compound & system & functional & remark & result \\
\hline
RuO$_{4}$ on clean Ge(100)-p(2×2) with buckled dimers & non-dissociative adsorption, θ = 0.78 nm⁻² & r2SCAN+rVV10 & - & net Bader charge of the adsorbate -1.84 e; adsorption-induced change in vacuum level, ΔE$_{vac}$ 0.59 eV; absolute value of the Hirshfeld magnetic moment on the adsorbate 0.97 μ_B \\
Hf(OEt)4 adsorbed on α-cristobalite SiO2(101) with 2.4 OSiMe3 and 2.4 OH per nm² & non-dissociative adsorption, θ = 0.61 nm⁻² & r2SCAN+rVV10 & one of several forms of this termination & net Bader charge of the adsorbate 0.03 e; adsorption-induced change in vacuum level, ΔE$_{vac}$ -0.34 eV \\